Relaxed structures from a DFT study of interstitial Ru in MgZnO2 (Pmc21)

They can include metastable forms and reference structures, such as a clean host or a free molecule. Learned potentials proposed many of the starting structures, and made any amorphous part.

A periodic cell (Mg40O80RuZn40, atomic moments summing to 2 μB), relaxed in r2SCAN with forces of up to 0.13 eV/Å left:
161
Lattice="13.0582 0 0 6.5291 5.614 -10.3053 6.5291 11.228 5.1527" pbc="T T T"
Zn 8.16 7.456 -7.756
Mg 9.794 10.27 -7.768
Mg 9.795 4.643 -7.734
Mg 6.552 4.66 -7.686
Mg 13.042 4.657 -7.72
Mg 16.328 4.677 -7.702
Zn 11.416 7.478 -7.745
Zn 14.672 7.491 -7.713
Zn 17.965 7.496 -7.714
Mg 13.039 10.276 -7.733
Mg 16.311 10.267 -7.728
Mg 19.593 10.271 -7.723
O 21.233 9.337 -7.194
O 11.413 9.359 -7.154
O 19.577 12.169 -7.197
O 6.53 6.534 -7.111
O 9.792 6.514 -7.133
O 13.041 6.527 -7.131
O 16.319 6.552 -7.131
O 14.673 9.376 -7.143
O 17.948 9.377 -7.145
O 16.3 12.148 -7.144
O 22.822 12.105 -7.065
O 13.038 12.152 -7.119
Mg 19.593 12.243 -5.25
Zn 4.925 3.743 -5.158
Zn 11.407 3.753 -5.156
Zn 14.711 3.82 -5.166
Mg 9.785 6.569 -5.164
Mg 13.04 6.577 -5.168
Mg 16.328 6.599 -5.159
Zn 8.217 9.336 -5.228
Zn 11.421 9.354 -5.167
Zn 14.686 9.367 -5.153
Mg 16.318 12.183 -5.171
Zn 14.686 14.968 -5.152
Zn 17.951 14.966 -5.153
Zn 8.157 3.761 -5.142
Mg 6.525 6.591 -5.149
Zn 17.968 9.38 -5.143
Mg 13.06 12.188 -5.148
Mg 22.836 12.161 -5.115
Zn 21.205 14.962 -5.092
Zn 24.507 14.973 -5.03
O 19.655 10.36 -4.747
O 13.046 4.705 -4.569
O 16.358 4.72 -4.599
O 8.162 7.485 -4.567
O 11.411 7.474 -4.574
O 14.674 7.475 -4.596
O 17.956 7.494 -4.576
O 13.045 10.315 -4.573
O 16.316 10.319 -4.567
O 14.694 13.084 -4.555
O 17.957 13.074 -4.576
O 16.326 15.907 -4.55
O 6.533 4.723 -4.55
O 9.793 4.707 -4.545
O 9.8 10.289 -4.526
O 11.419 13.062 -4.535
O 21.21 13.074 -4.534
O 13.088 15.916 -4.487
O 19.569 15.917 -4.53
O 22.841 15.927 -4.521
Mg 19.769 10.39 -2.833
Zn 4.914 1.852 -2.577
Zn 8.164 1.866 -2.562
Zn 11.425 1.861 -2.56
Zn 14.693 1.858 -2.57
Mg 13.047 4.643 -2.6
Mg 16.324 4.602 -2.645
Mg 6.521 4.666 -2.579
Mg 9.78 4.656 -2.577
Zn 8.142 7.489 -2.583
Zn 11.404 7.466 -2.589
Zn 14.659 7.456 -2.613
Zn 17.936 7.493 -2.577
Mg 9.836 10.265 -2.57
Mg 13.058 10.275 -2.614
Mg 16.355 10.253 -2.591
Zn 14.709 13.08 -2.565
Zn 17.956 13.072 -2.588
Zn 21.256 13.123 -2.56
Zn 11.446 13.09 -2.548
O 18.145 9.46 -2.32
O 16.3 6.48 -2.079
O 14.684 9.353 -2.062
O 4.897 3.74 -2.007
O 8.148 3.758 -1.993
O 11.414 3.753 -2
O 14.681 3.75 -2.01
O 6.511 6.543 -1.964
O 9.767 6.53 -1.974
O 13.031 6.51 -1.984
O 11.451 9.347 -2
O 8.179 9.383 -2.007
O 9.807 12.134 -1.961
O 13.075 12.128 -1.962
O 19.613 12.157 -1.98
O 11.433 14.98 -1.995
O 14.705 14.961 -1.974
O 17.95 14.954 -1.989
O 21.218 15.001 -1.997
O 16.34 12.115 -1.944
Zn 18.683 9.707 -0.487
Mg 16.128 6.338 -0.138
Zn 14.533 9.258 -0.099
Mg 3.265 0.93 -0.009
Mg 6.528 0.935 -0.002
Mg 13.042 0.911 -0.003
Zn 4.889 3.711 -0.014
Zn 8.152 3.716 -0.007
Zn 11.393 3.708 -0.01
Zn 14.62 3.656 -0.021
Mg 6.496 6.508 0.005
Mg 9.736 6.537 -0.005
Mg 12.947 6.487 -0.011
Zn 8.336 9.335 -0.016
Zn 11.444 9.322 -0.015
Mg 9.819 12.194 0.016
Mg 13.083 12.166 0.014
Mg 16.311 12.22 0.025
Mg 19.68 12.359 -0.015
Mg 9.785 0.966 0.066
O 1.619 1.794 0.57
O 4.894 1.83 0.575
O 8.141 1.849 0.606
O 11.434 1.841 0.604
O 3.204 4.55 0.574
O 6.527 4.646 0.6
O 13.02 4.635 0.598
O 9.773 4.676 0.602
O 14.572 7.348 0.568
O 11.357 7.45 0.566
O 8.11 7.476 0.574
O 9.886 10.325 0.616
O 13.036 10.286 0.603
O 19.966 10.544 0.611
O 11.458 13.093 0.585
O 14.684 13.123 0.604
O 17.972 13.092 0.592
O 21.306 13.195 0.598
O 4.75 7.03 0.656
Ru 16.914 8.749 0.66
O 16.028 10.461 0.8
Zn 14.727 7.487 2.55
Mg 6.537 10.281 2.539
Zn 8.135 7.489 2.58
Zn 11.405 7.486 2.554
Mg 13.072 10.247 2.577
Mg 9.801 10.267 2.581
Zn 4.857 7.519 2.726
Mg 16.314 10.295 2.797
O 14.665 9.338 3.241
O 8.164 9.365 3.162
O 11.428 9.358 3.166
O 9.801 12.14 3.171
O 13.067 12.122 3.176
O 19.589 12.15 3.18
O 18.017 9.425 3.324
O 16.323 12.192 3.255

A periodic cell (Mg40O80RuZn40, charge +1, atomic moments summing to 2.8 μB), relaxed in r2SCAN with forces of up to 0.18 eV/Å left:
161
Lattice="13.0582 0 0 6.5291 5.614 -10.3053 6.5291 11.228 5.1527" pbc="T T T"
Mg 6.532 4.65 -7.751
Mg 16.323 4.661 -7.796
Zn 8.157 7.45 -7.773
Mg 9.787 10.234 -7.751
Mg 9.788 4.652 -7.74
Mg 13.028 4.667 -7.709
Zn 11.414 7.479 -7.736
Zn 14.664 7.484 -7.713
Zn 17.973 7.499 -7.732
Mg 13.063 10.24 -7.727
Mg 16.315 10.27 -7.74
Mg 19.589 10.266 -7.734
O 6.528 6.514 -7.154
O 16.322 6.527 -7.192
O 21.22 9.327 -7.196
O 17.946 9.374 -7.167
O 16.31 12.148 -7.152
O 19.57 12.162 -7.203
O 9.787 6.52 -7.136
O 13.04 6.534 -7.115
O 11.423 9.363 -7.136
O 14.695 9.36 -7.137
O 13.106 12.1 -7.064
O 22.786 12.087 -7.067
Mg 19.578 12.236 -5.255
Zn 4.903 3.759 -5.192
Zn 8.141 3.778 -5.162
Zn 11.403 3.759 -5.155
Zn 14.718 3.825 -5.188
Mg 6.526 6.582 -5.193
Mg 9.785 6.569 -5.167
Mg 13.048 6.58 -5.151
Mg 16.326 6.587 -5.215
Zn 8.211 9.326 -5.231
Zn 14.697 9.354 -5.156
Zn 17.963 9.382 -5.181
Mg 16.326 12.191 -5.184
Zn 14.687 14.964 -5.167
Zn 17.935 14.973 -5.154
Zn 11.433 9.348 -5.15
Mg 13.096 12.15 -5.092
Mg 22.812 12.144 -5.102
Zn 21.138 14.941 -5.077
Zn 24.496 14.95 -5.124
O 19.644 10.352 -4.758
O 22.836 15.934 -4.662
O 6.512 4.725 -4.566
O 9.782 4.704 -4.553
O 13.052 4.701 -4.579
O 16.351 4.734 -4.588
O 8.151 7.475 -4.576
O 11.412 7.469 -4.569
O 14.697 7.471 -4.579
O 17.952 7.491 -4.626
O 16.32 10.325 -4.582
O 11.422 13.06 -4.602
O 17.956 13.082 -4.572
O 13.043 15.908 -4.575
O 16.306 15.917 -4.56
O 9.797 10.278 -4.531
O 13.066 10.282 -4.527
O 14.711 13.09 -4.546
O 21.196 13.067 -4.533
O 19.547 15.935 -4.522
Mg 19.757 10.378 -2.848
Zn 4.901 1.873 -2.594
Zn 8.133 1.91 -2.578
Zn 11.424 1.894 -2.567
Zn 14.695 1.878 -2.587
Mg 16.325 4.643 -2.627
Mg 6.509 4.678 -2.597
Mg 9.781 4.667 -2.582
Mg 13.056 4.657 -2.607
Zn 8.143 7.481 -2.593
Zn 11.41 7.465 -2.587
Zn 14.687 7.471 -2.595
Zn 17.95 7.469 -2.65
Mg 13.081 10.249 -2.568
Mg 9.835 10.251 -2.573
Mg 16.349 10.274 -2.622
Zn 11.442 13.078 -2.577
Zn 14.717 13.09 -2.558
Zn 17.948 13.079 -2.584
Zn 21.236 13.109 -2.553
O 18.114 9.438 -2.322
O 4.893 3.755 -2.004
O 8.137 3.79 -1.995
O 11.422 3.779 -2.001
O 14.688 3.765 -2.014
O 9.769 6.539 -1.978
O 13.054 6.527 -1.996
O 16.335 6.524 -2.012
O 6.501 6.553 -1.961
O 11.453 9.345 -1.991
O 8.167 9.379 -2.02
O 14.735 9.36 -1.976
O 9.804 12.13 -1.987
O 13.073 12.128 -1.984
O 19.595 12.137 -1.981
O 11.416 14.972 -2.045
O 14.686 14.974 -1.999
O 17.938 14.956 -1.99
O 21.221 15.002 -2.032
O 9.776 1.057 -1.87
O 16.337 12.109 -1.924
Zn 18.644 9.716 -0.542
Mg 16.208 6.394 -0.07
Mg 3.263 0.942 -0.021
Mg 13.046 0.939 -0.028
Mg 6.514 0.953 -0.002
Zn 4.898 3.713 -0.015
Zn 8.15 3.739 -0.011
Zn 11.413 3.745 -0.012
Zn 14.649 3.689 -0.025
Mg 6.524 6.51 0.003
Mg 9.758 6.548 -0.01
Mg 12.983 6.514 -0.024
Zn 8.325 9.337 -0.034
Zn 11.433 9.335 -0.011
Zn 14.546 9.304 -0.017
Mg 9.814 12.202 -0.004
Mg 13.064 12.192 -0.003
Mg 16.301 12.241 0.044
Mg 19.665 12.349 -0.015
Mg 9.782 1.039 0.089
O 14.618 7.398 0.55
O 1.621 1.816 0.552
O 4.884 1.842 0.584
O 8.119 1.873 0.612
O 11.45 1.873 0.592
O 3.231 4.591 0.591
O 6.523 4.661 0.612
O 9.777 4.687 0.594
O 13.046 4.666 0.593
O 8.126 7.48 0.574
O 11.383 7.46 0.559
O 9.864 10.334 0.606
O 13.021 10.317 0.607
O 19.913 10.508 0.587
O 11.443 13.113 0.567
O 14.666 13.139 0.589
O 17.967 13.095 0.593
O 21.294 13.192 0.576
O 4.827 7.138 0.747
Ru 17.005 8.86 0.92
O 16.009 10.505 0.918
Zn 11.405 7.493 2.543
Zn 14.689 7.487 2.548
Mg 19.579 10.286 2.519
Zn 8.155 7.487 2.572
Mg 9.775 10.277 2.574
Mg 13.021 10.27 2.58
Zn 4.9 7.327 2.851
Mg 16.195 10.396 2.974
O 8.133 9.364 3.148
O 17.916 9.354 3.114
O 14.601 9.329 3.247
O 11.395 9.361 3.165
O 9.794 12.149 3.159
O 13.057 12.142 3.176
O 19.578 12.147 3.154

A periodic cell (Mg40O80RuZn40, charge +3, atomic moments summing to 1 μB), relaxed in r2SCAN with forces of up to 0.22 eV/Å left:
161
Lattice="13.0582 0 0 6.5291 5.614 -10.3053 6.5291 11.228 5.1527" pbc="T T T"
Mg 6.532 4.631 -7.763
Mg 16.323 4.631 -7.762
Zn 17.955 7.455 -7.761
Mg 9.792 4.613 -7.708
Mg 13.062 4.611 -7.71
Zn 8.157 7.441 -7.744
Zn 14.695 7.439 -7.745
Mg 9.799 10.153 -7.709
Mg 13.052 10.153 -7.709
Mg 16.329 10.241 -7.739
Mg 19.58 10.243 -7.738
Zn 11.428 7.34 -7.606
O 6.525 6.503 -7.171
O 16.327 6.503 -7.171
O 11.426 9.28 -7.179
O 14.699 9.326 -7.161
O 17.954 9.331 -7.174
O 21.209 9.328 -7.161
O 9.753 6.484 -7.083
O 13.101 6.482 -7.083
O 16.377 12.089 -7.083
O 19.529 12.092 -7.084
Zn 4.9 3.735 -5.26
Mg 13.096 12.14 -5.271
Mg 22.816 12.137 -5.27
Zn 8.179 3.706 -5.197
Zn 14.676 3.705 -5.197
Mg 6.528 6.54 -5.216
Mg 16.324 6.539 -5.217
Zn 8.129 9.298 -5.161
Zn 11.428 9.298 -5.16
Zn 14.719 9.297 -5.161
Zn 17.952 9.35 -5.205
Zn 11.426 3.716 -5.134
Mg 9.766 6.527 -5.111
Mg 13.086 6.525 -5.111
Mg 16.352 12.138 -5.116
Mg 19.56 12.138 -5.117
Zn 17.954 14.927 -5.148
Zn 14.689 14.963 -5.127
Zn 21.227 14.961 -5.126
Zn 24.483 14.995 -5.15
O 11.427 13.039 -4.767
O 6.525 4.672 -4.62
O 16.33 4.671 -4.62
O 11.427 7.429 -4.576
O 17.954 7.444 -4.619
O 9.787 10.276 -4.647
O 13.067 10.28 -4.647
O 16.326 10.258 -4.551
O 19.581 10.258 -4.552
O 21.227 13.05 -4.641
O 14.687 13.052 -4.64
O 13.057 15.928 -4.58
O 22.854 15.93 -4.578
O 9.781 4.655 -4.543
O 13.072 4.653 -4.542
O 8.119 7.429 -4.506
O 14.734 7.428 -4.507
O 17.956 13.063 -4.537
O 16.322 15.86 -4.524
O 19.591 15.857 -4.525
Mg 6.586 4.602 -2.693
Mg 16.266 4.602 -2.692
Zn 17.948 7.603 -2.708
Zn 11.432 13.052 -2.719
Zn 4.897 1.824 -2.629
Zn 8.162 1.846 -2.612
Zn 14.69 1.847 -2.612
Zn 11.43 1.87 -2.578
Mg 9.801 4.63 -2.583
Mg 13.051 4.63 -2.582
Zn 11.424 7.456 -2.586
Mg 9.794 10.248 -2.648
Mg 13.057 10.249 -2.648
Mg 16.312 10.272 -2.584
Mg 19.597 10.271 -2.585
Zn 14.687 13.068 -2.629
Zn 17.959 13.088 -2.555
Zn 21.231 13.068 -2.631
Zn 8.148 7.472 -2.525
Zn 14.699 7.472 -2.525
O 9.816 12.121 -2.057
O 13.043 12.122 -2.055
O 11.428 14.923 -2.084
O 8.156 3.737 -2.006
O 14.696 3.738 -2.005
O 11.426 3.75 -1.972
O 9.768 6.507 -1.985
O 13.08 6.507 -1.985
O 8.161 9.346 -1.998
O 11.426 9.344 -2.04
O 14.689 9.346 -1.999
O 17.954 9.376 -1.995
O 16.312 12.132 -1.989
O 19.606 12.131 -1.991
O 14.677 14.937 -2.023
O 21.236 14.937 -2.023
O 17.956 14.961 -1.964
O 4.897 3.856 -1.913
O 6.389 6.443 -1.894
O 16.456 6.442 -1.885
Ru 4.899 5.685 -0.737
Zn 8.179 3.725 -0.054
Zn 14.673 3.728 -0.053
Mg 9.814 12.201 -0.081
Mg 13.04 12.202 -0.079
Mg 6.565 0.848 0.006
Mg 3.231 0.851 0.007
Mg 9.792 0.969 -0.008
Mg 13.064 0.968 -0.007
Zn 11.427 3.753 0.008
Mg 9.829 6.57 -0.021
Mg 13.021 6.572 -0.02
Zn 8.209 9.425 -0.014
Zn 11.427 9.371 -0.037
Zn 14.643 9.428 -0.015
Zn 17.956 9.383 -0.027
Mg 16.319 12.171 -0.015
Mg 19.594 12.171 -0.016
Zn 4.897 3.35 0.091
O 3.41 4.739 0.538
O 6.387 4.74 0.538
O 1.666 1.877 0.573
O 8.13 1.874 0.573
O 11.428 1.873 0.564
O 9.755 4.703 0.593
O 13.098 4.705 0.594
O 17.955 7.42 0.56
O 11.424 7.491 0.578
O 16.323 10.28 0.593
O 19.588 10.281 0.593
O 9.828 10.36 0.588
O 13.024 10.361 0.59
O 11.427 13.121 0.578
O 14.674 13.062 0.564
O 17.957 13.055 0.587
O 21.24 13.062 0.564
O 4.899 1.619 0.687
O 8.339 7.587 0.685
O 14.511 7.589 0.682
Mg 6.704 6.699 0.771
Mg 16.145 6.698 0.756
Zn 11.422 7.486 2.562
Mg 6.541 10.302 2.568
Mg 9.819 10.31 2.555
Mg 13.033 10.307 2.557
Mg 16.31 10.303 2.568
Zn 8.385 7.591 2.698
Zn 14.467 7.588 2.694
Zn 4.893 7.54 2.75
O 6.581 6.516 2.928
O 16.268 6.515 2.928
O 17.954 9.396 3.137
O 8.179 9.433 3.182
O 11.425 9.363 3.16
O 14.674 9.431 3.183
O 9.816 12.181 3.195
O 13.037 12.18 3.195
O 16.317 12.161 3.175
O 19.596 12.159 3.176

A periodic cell (Mg40O80RuZn40, charge +4, atomic moments summing to 1.9 μB), relaxed in r2SCAN with forces of up to 0.24 eV/Å left:
161
Lattice="13.0582 0 0 6.5291 5.614 -10.3053 6.5291 11.228 5.1527" pbc="T T T"
Mg 6.519 4.645 -7.737
Mg 9.785 4.64 -7.741
Mg 13.088 4.597 -7.708
Mg 16.319 4.66 -7.74
Zn 8.118 7.488 -7.714
Zn 14.763 7.482 -7.673
Zn 17.964 7.484 -7.747
Mg 16.336 10.246 -7.749
Mg 9.771 10.301 -7.711
Mg 13.017 10.305 -7.65
Zn 11.259 7.553 -7.631
Mg 19.63 10.301 -7.642
O 13.025 6.543 -7.362
O 14.677 9.358 -7.22
O 17.974 9.374 -7.17
O 16.342 12.115 -7.16
O 6.503 6.509 -7.13
O 9.733 6.489 -7.099
O 16.335 6.509 -7.138
O 11.391 9.402 -7.102
O 21.237 9.356 -7.103
O 13.049 12.177 -7.103
O 19.617 12.2 -7.059
O 22.84 12.182 -7.077
Mg 13.04 6.545 -5.265
Zn 4.894 3.734 -5.178
Zn 11.412 3.725 -5.209
Zn 14.698 3.703 -5.166
Zn 8.151 3.769 -5.22
Mg 6.513 6.543 -5.157
Mg 16.321 6.532 -5.155
Zn 17.926 9.295 -5.169
Zn 14.686 9.354 -5.187
Mg 16.323 12.168 -5.179
Zn 17.903 14.932 -5.188
Zn 24.517 14.951 -5.186
Mg 9.766 6.529 -5.129
Zn 8.164 9.288 -5.114
Zn 11.424 9.32 -5.112
Mg 19.534 12.044 -5.102
Mg 9.842 12.057 -5.115
Mg 13.054 12.198 -5.137
Zn 14.685 14.973 -5.139
Zn 21.123 14.504 -5.023
O 14.661 7.448 -4.659
O 13.046 4.671 -4.611
O 16.315 4.653 -4.557
O 11.43 7.415 -4.608
O 17.937 7.428 -4.568
O 13.059 10.305 -4.598
O 16.314 10.292 -4.599
O 11.393 13.108 -4.565
O 14.703 13.094 -4.595
O 17.976 13.093 -4.578
O 13.024 15.928 -4.555
O 16.357 15.933 -4.558
O 22.662 15.899 -4.639
O 19.798 15.972 -4.597
O 9.793 4.638 -4.543
O 6.529 4.656 -4.542
O 8.143 7.412 -4.531
O 9.799 10.222 -4.499
O 19.56 10.201 -4.542
O 21.216 12.787 -4.445
Zn 11.612 1.881 -2.676
Zn 8.03 1.967 -2.741
Zn 14.669 7.471 -2.656
Zn 14.691 1.858 -2.58
Zn 4.714 1.971 -2.603
Mg 13.034 4.646 -2.619
Mg 6.524 4.674 -2.582
Mg 9.796 4.671 -2.59
Mg 16.289 4.679 -2.583
Zn 8.147 7.458 -2.552
Zn 11.433 7.456 -2.606
Zn 17.943 7.465 -2.587
Mg 13.053 10.249 -2.628
Mg 16.319 10.248 -2.627
Mg 19.582 10.209 -2.572
Zn 11.413 13.075 -2.579
Zn 14.686 13.078 -2.622
Zn 17.952 13.055 -2.589
Mg 9.8 10.21 -2.534
Zn 21.237 12.975 -2.44
O 14.66 3.733 -1.992
O 4.896 3.763 -1.968
O 9.804 6.504 -1.97
O 13.059 6.498 -1.989
O 16.287 6.538 -1.989
O 8.157 9.33 -1.96
O 11.456 9.322 -1.987
O 14.682 9.348 -2.034
O 17.931 9.342 -2
O 13.053 12.124 -2.027
O 16.314 12.128 -2.026
O 19.558 12.09 -1.965
O 21.243 14.918 -2.033
O 11.405 14.966 -2.016
O 14.682 14.957 -2.025
O 17.964 14.959 -2.041
O 8.19 3.708 -1.909
O 11.355 3.654 -1.885
O 6.512 6.508 -1.937
O 9.837 12.087 -1.926
Mg 9.915 2.345 -0.442
Zn 14.7 9.427 -0.072
Mg 13.039 12.161 -0.081
Mg 16.314 12.195 -0.081
Mg 3.179 0.958 0.011
Mg 13.014 0.96 0.013
Zn 4.788 3.824 0.018
Zn 14.732 3.751 0.006
Zn 7.968 3.963 0.044
Mg 9.81 6.529 -0.003
Mg 6.482 6.632 0.026
Mg 16.299 6.641 -0.021
Mg 13.114 6.673 -0.03
Zn 8.175 9.309 0.016
Zn 11.429 9.329 -0.01
Zn 17.962 9.375 -0.035
Mg 9.811 12.133 0.032
Mg 19.592 12.126 -0.009
Zn 11.726 3.939 0.115
Mg 6.335 1.104 0.498
O 8.222 1.813 0.499
O 9.801 4.519 0.517
O 14.666 13.078 0.534
O 1.577 1.882 0.592
O 11.497 2.031 0.578
O 3.219 4.789 0.625
O 8.176 7.413 0.6
O 11.437 7.443 0.593
O 17.917 7.52 0.612
O 14.705 7.596 0.637
O 9.809 10.268 0.622
O 13.064 10.33 0.618
O 19.599 10.275 0.617
O 16.326 10.357 0.568
O 11.457 13.065 0.635
O 17.945 13.065 0.576
O 21.221 13.052 0.585
O 4.7 1.976 0.657
O 6.407 4.753 0.674
O 13.228 4.863 0.698
Mg 13.029 10.245 2.548
Mg 16.426 10.274 2.477
Zn 14.705 7.406 2.559
Zn 4.897 7.486 2.586
Zn 8.171 7.465 2.588
Zn 11.434 7.456 2.569
Mg 6.571 10.227 2.576
Mg 9.8 10.235 2.58
O 8.187 9.344 3.188
O 11.451 9.355 3.172
O 17.966 9.385 3.172
O 9.801 12.116 3.192
O 19.6 12.103 3.186
O 14.754 9.57 3.335
O 16.205 12.155 3.292
O 13.343 12.018 3.502
Ru 14.877 11.271 4.571

A periodic cell (Mg16O32RuZn16, charge +4, atomic moments summing to 1.9 μB), relaxed in r2SCAN with forces of up to 0.54 eV/Å left:
65
Lattice="-6.5291 5.614 5.1527 -6.5291 5.614 -5.1527 -6.5291 -5.614 5.1527" pbc="T T T"
Mg -6.511 4.597 -2.614
O -9.779 6.506 -2.002
O -8.268 3.642 -1.925
O -4.951 3.656 -1.942
Ru -9.78 2.67 -0.851
Mg -3.241 0.97 -0.101
Mg -9.773 6.503 -0.057
Mg -13.028 0.919 -0.014
Mg -6.518 0.926 -0.014
Zn -4.785 3.696 0.031
Zn -11.403 9.238 0.001
Zn -11.786 3.826 0.156
Zn -7.774 3.848 0.193
O -11.276 1.91 0.432
O -8.274 1.917 0.426
O -9.773 4.376 0.383
O -4.888 1.83 0.563
O -11.414 7.347 0.564
O -13.025 10.262 0.576
O -13.227 4.805 0.67
O -6.306 4.806 0.669
Mg -9.774 0.688 0.841
Zn -14.488 7.425 2.301
Mg -3.243 -0.866 2.403
Mg -6.506 -1.014 2.53
Zn -14.725 1.886 2.536
Zn -4.836 1.887 2.536
Mg -9.774 4.616 2.493
Zn -11.408 7.41 2.539
Mg -16.301 4.683 2.605
Mg -13.115 4.677 2.637
Mg -6.426 4.68 2.638
Mg -9.772 -1.233 2.687
Zn -11.5 1.883 2.664
Zn -8.062 1.877 2.668
O -9.781 0.835 2.901
O -11.431 3.753 3.021
O -8.113 3.751 3.012
O -13.067 0.868 3.078
O -6.489 0.868 3.076
O -9.767 6.47 3.075
O -4.748 -1.965 3.227
O -8.062 -1.95 3.214
O -14.708 3.739 3.183
O -4.836 3.74 3.186
O -13.07 6.538 3.188
O -16.302 6.751 3.176
Mg -9.773 0.937 4.984
Mg -13.024 0.976 5.046
Mg -6.522 0.971 5.043
Zn -11.401 3.81 5.037
Zn -8.132 3.806 5.032
Zn -8.222 -1.912 5.187
Zn -14.664 3.626 5.151
O -11.375 1.901 5.562
O -8.168 1.9 5.558
O -9.765 4.702 5.631
O -8.125 -3.782 5.716
O -14.662 1.736 5.715
O -13.042 4.653 5.722
O -9.771 -0.85 5.766
O -16.299 4.439 5.873
Zn -11.583 1.819 7.459
Zn -14.659 1.809 7.69
O -13.002 0.927 8.339

A periodic cell (Mg40O80RuZn40, charge +4, atomic moments summing to 1.9 μB), relaxed in r2SCAN:
161
Lattice="13.0582 0 0 6.5291 5.614 -10.3053 6.5291 11.228 5.1527" pbc="T T T"
Mg 9.794 6.415 -9.287
Mg 6.517 4.608 -7.764
Mg 13.07 4.607 -7.763
Mg 16.323 4.64 -7.779
Zn 14.703 7.482 -7.749
Zn 17.946 7.48 -7.748
Mg 16.322 10.299 -7.746
Mg 9.793 10.285 -7.65
Mg 13.205 10.394 -7.601
Mg 19.437 10.394 -7.594
Mg 9.791 4.385 -7.525
O 11.489 9.376 -7.338
O 21.156 9.374 -7.34
O 9.793 6.47 -7.242
O 16.323 6.518 -7.194
Zn 8.06 7.455 -7.163
Zn 11.527 7.459 -7.173
O 22.852 12.14 -7.198
O 6.468 6.457 -7.072
O 13.118 6.458 -7.074
O 14.735 9.339 -7.122
O 17.907 9.338 -7.122
O 13.096 12.249 -7.118
O 16.322 12.167 -7.14
O 19.548 12.248 -7.112
Zn 4.898 3.733 -5.252
Zn 14.7 3.732 -5.25
Mg 16.323 6.592 -5.238
Mg 13.074 12.239 -5.152
Mg 16.321 12.196 -5.162
Mg 22.851 12.238 -5.214
Zn 14.697 14.96 -5.158
Zn 17.941 14.964 -5.156
Zn 21.206 14.995 -5.176
Zn 24.493 14.995 -5.18
Zn 8.089 3.664 -5.078
Zn 11.498 3.664 -5.078
Mg 6.437 6.469 -5.071
Mg 9.796 6.46 -5.087
Mg 13.152 6.47 -5.073
Zn 14.744 9.344 -5.138
Zn 17.895 9.342 -5.138
Zn 8.119 9.395 -5.101
Zn 11.463 9.394 -5.107
Mg 19.569 12.241 -5.146
O 8.143 7.448 -4.774
O 11.447 7.448 -4.771
O 16.327 4.704 -4.675
O 9.792 10.301 -4.706
O 9.794 4.604 -4.581
O 14.72 7.466 -4.552
O 17.927 7.465 -4.553
O 13.074 10.321 -4.635
O 19.565 10.32 -4.636
O 11.423 13.105 -4.615
O 14.701 13.098 -4.555
O 17.939 13.1 -4.555
O 21.222 13.105 -4.614
O 13.087 15.948 -4.564
O 19.554 15.949 -4.563
O 22.85 15.924 -4.585
O 16.32 10.332 -4.529
O 6.468 4.622 -4.445
O 13.123 4.621 -4.448
O 16.319 15.779 -4.352
Zn 14.481 1.849 -2.806
Zn 5.11 1.854 -2.808
Mg 16.323 4.76 -2.762
Mg 9.794 10.261 -2.684
Zn 8.197 1.827 -2.575
Zn 11.392 1.827 -2.576
Mg 9.795 4.591 -2.592
Zn 11.448 7.449 -2.618
Zn 8.139 7.451 -2.621
Zn 14.708 7.496 -2.567
Zn 17.935 7.496 -2.569
Mg 13.072 10.249 -2.634
Mg 16.32 10.28 -2.56
Mg 19.568 10.251 -2.634
Zn 11.432 13.078 -2.638
Zn 14.681 13.053 -2.583
Zn 17.959 13.054 -2.583
Zn 21.222 13.078 -2.636
Mg 6.48 4.607 -2.481
Mg 13.109 4.605 -2.483
O 9.792 6.507 -2.1
O 8.169 9.336 -2.112
O 11.416 9.334 -2.108
O 9.797 12.11 -2.079
O 3.267 1.194 -2.003
O 4.732 3.658 -1.959
O 8.139 3.719 -1.982
O 11.45 3.718 -1.981
O 14.856 3.655 -1.965
O 6.523 6.506 -2.004
O 13.063 6.503 -2.002
O 16.322 6.506 -1.978
O 14.685 9.358 -2
O 17.955 9.358 -2.002
O 13.043 12.104 -2.041
O 16.321 12.149 -1.958
O 19.603 12.108 -2.045
O 11.415 14.953 -2.048
O 21.231 14.954 -2.047
O 14.606 14.916 -1.901
O 18.036 14.918 -1.901
Ru 3.263 2.73 -0.868
Mg 6.496 0.938 -0.061
Mg 13.092 0.935 -0.064
Mg 9.794 6.593 -0.072
Zn 8.192 9.395 -0.079
Zn 11.402 9.39 -0.075
Mg 13.085 12.118 -0.089
Mg 19.563 12.121 -0.092
Mg 9.796 12.177 -0.132
Mg 9.794 0.957 0.025
Zn 8.227 3.734 -0.006
Zn 11.367 3.732 -0.002
Mg 16.32 6.494 -0.028
Mg 6.565 6.633 -0.018
Mg 13.023 6.628 -0.015
Zn 14.701 9.316 -0.006
Zn 17.944 9.317 -0.008
Mg 16.323 12.142 0.007
O 1.789 1.892 0.363
O 4.739 1.897 0.367
O 3.262 4.411 0.492
O 8.194 7.529 0.539
O 11.395 7.525 0.542
O 11.436 13.064 0.462
O 21.214 13.063 0.463
O 8.106 1.862 0.573
O 11.485 1.859 0.574
O 9.796 4.734 0.581
O 14.706 7.407 0.563
O 17.937 7.407 0.559
O 13.049 10.27 0.557
O 16.322 10.268 0.598
O 19.598 10.271 0.551
O 9.796 10.365 0.589
O 14.675 13.017 0.605
O 17.972 13.017 0.604
Zn 5.178 3.74 0.702
Zn 14.406 3.727 0.724
O 6.684 4.799 0.695
O 12.906 4.796 0.701
Zn 4.91 7.509 2.547
Zn 8.208 7.562 2.54
Zn 11.38 7.559 2.544
Mg 6.528 10.238 2.523
Mg 13.057 10.239 2.529
Zn 14.674 7.505 2.552
Mg 16.32 10.26 2.574
Mg 9.793 10.356 2.566
O 14.682 9.37 3.144
O 17.961 9.371 3.14
O 13.063 12.118 3.143
O 19.583 12.116 3.141
O 8.196 9.443 3.167
O 11.389 9.442 3.168
O 16.323 12.127 3.209
